| Formula | Space group | System | Theory | Result |
|---|---|---|---|---|
| ZnRh2Sr | R-3m, No. 166 | - | WC | density of states within about 0.2 eV of the Fermi energy 0.792 states/eV per atom; average electron speed at the Fermi level 2.138 10⁵ m/s |
| GaMn3Hf2 | R-3m, No. 166 | -0.5% (0001) biaxial strain | PBEsol | density of states within about 0.2 eV of the Fermi energy 0.940 states/eV per atom; ΔE vs. the undeformed cell 0.797 meV/atom; average in-plane stress (σxx + σyy)/2 (tensile > 0) -1.939 GPa |
| WTa4 | R-3m, No. 166 | - | AM05 | density of states within about 0.2 eV of the Fermi energy 1.053 states/eV per atom |
| ordered MoSn1.5Ge0.5 | Fmm2, No. 42 | - | HSEsol | density of states within about 0.2 eV of the Fermi energy 0.243 states/eV per atom |
| Ta3Ti | Immm, No. 71 | pressure: 8 GPa | r2SCAN | density of states within about 0.2 eV of the Fermi energy 1.504 states/eV per atom; average electron speed at the Fermi level 3.640 10⁵ m/s |
| Al7Cu | C2/m, No. 12 | - | AM05 | density of states within about 0.2 eV of the Fermi energy 0.376 states/eV per atom |
| NiFe7 | Im-3m, No. 229 | - | WC | density of states within about 0.2 eV of the Fermi energy 1.038 states/eV per atom; degree of spin polarisation around EF -16.09 %; highest spin moment of any atom 2.534 Bohr magnetons |
| ordered YP0.5Sb0.5 | P4/mmm, No. 123 | - | r2SCAN | density of states within about 0.2 eV of the Fermi energy 0.078 states/eV per atom |
| VMoN | P4/nmm | on the lattice of TaMoN | PBEsol | density of states within about 0.2 eV of the Fermi energy 0.821 states/eV per atom; isotropically averaged Drude plasma energy 4.010 eV; intraband plasma energy for polarisation parallel to the basal plane 4.412 eV; mean ρ0 × λ over crystal directions 10.52 10⁻¹⁶ Ω m²; basal-plane ρλ 8.878 10⁻¹⁶ Ω m² |
| AuMoZrHf | P4mm, No. 99 | - | vdW-DF3-opt1 | density of states within about 0.2 eV of the Fermi energy 0.746 states/eV per atom; average electron speed at the Fermi level 4.151 10⁵ m/s |
| Hf3Pt2 | P-3m1 | - | HSE06 | density of states within about 0.2 eV of the Fermi energy 0.842 states/eV per atom; C11 207.3 GPa; C12 145.4 GPa; C13 108.5 GPa; C33 158.5 GPa; C44 -49.88 GPa |
| Ag2Rh3Sb | P-3m1, No. 164 | -2.4% (0001) biaxial strain | r2SCAN | density of states within about 0.2 eV of the Fermi energy 0.760 states/eV per atom; ΔE vs. the undeformed cell 19.71 meV/atom; average in-plane stress (σxx + σyy)/2 (tensile > 0) -8.606 GPa |
| AlCuCoTi | Pmmm, No. 47 | - | r2SCAN | density of states within about 0.2 eV of the Fermi energy 0.722 states/eV per atom; average electron speed at the Fermi level 3.426 10⁵ m/s |
| Mg4CuGa | I422 | +3% biaxial strain in the (100) plane | LDA | density of states within about 0.2 eV of the Fermi energy 0.336 states/eV per atom; ΔE vs. the undeformed cell 5.619 meV/atom; average in-plane stress (σxx + σyy)/2 (tensile > 0) 1.866 GPa |
| ordered Hf0.5Ti0.5Au | P4mm, No. 99 | pressure: 2.5 GPa | PBEsol | density of states within about 0.2 eV of the Fermi energy 0.507 states/eV per atom; average electron speed at the Fermi level 4.429 10⁵ m/s |
| Al5Ru | P-62m, No. 189 | - | MS1 | density of states within about 0.2 eV of the Fermi energy 0.396 states/eV per atom |